First-principles data

detailed balance with unit sticking on r²SCAN+rVV10//rev-vdW-DF2 predicts that Ni(dmap)2 adsorbed on Al-terminated NiAl(100) (dmap: 1-dimethylamino-2-propoxide) (remark: the same calculation in rev-vdW-DF2 missed its lab check on binding energies; a bond is so stretched that an adsorbate may be little more than its pieces) has a log10(k_des/s⁻¹) at 200 °C of -43.6, a log10(k_des/s⁻¹) at 300 °C of -32.8 and a log10(k_des/s⁻¹) at 400 °C of -25.2.
detailed balance with unit sticking on optB88-vdW//rev-vdW-DF2 gives Al(CH3)ClI on the Al/Cu-terminated (101) facet of the θ phase of CuAl2 (remark: the same calculation in rev-vdW-DF2 missed its lab check on binding energies) a log10(k_des/s⁻¹) at 200 °C of 1.1, a log10(k_des/s⁻¹) at 300 °C of 3.8 and a log10(k_des/s⁻¹) at 400 °C of 5.8.
detailed balance with unit sticking on optB88-vdW//rev-vdW-DF2 predicts that Al(CH3)2Cp adsorbed on Al/Ru-terminated RuAl(110) (remark: the same calculation in rev-vdW-DF2 missed its lab check on binding energies; an adsorbate's ring lies on the surface, and has nearly left its metal; some starts fell apart, so it may be short-lived) has a log10(k_des/s⁻¹) at 200 °C of -9.7, a log10(k_des/s⁻¹) at 300 °C of -4.4 and a log10(k_des/s⁻¹) at 400 °C of -0.7.
detailed balance with unit sticking on RPBE//rev-vdW-DF2 predicts that the AlCl3/Rh(100) adsorption system (remark: the same calculation in rev-vdW-DF2 missed its lab check on binding energies) has a log10(k_des/s⁻¹) at 200 °C of 4.4, a log10(k_des/s⁻¹) at 300 °C of 6.5 and a log10(k_des/s⁻¹) at 400 °C of 7.9.
detailed balance with unit sticking on optB88-vdW//rev-vdW-DF2 predicts that H2 adsorbed on Al-terminated Ni2Al3(10-11) (remark: the same calculation in rev-vdW-DF2 missed its lab check on binding energies) has a log10(k_des/s⁻¹) at 200 °C of 11.3, a log10(k_des/s⁻¹) at 300 °C of 11.3 and a log10(k_des/s⁻¹) at 400 °C of 11.2.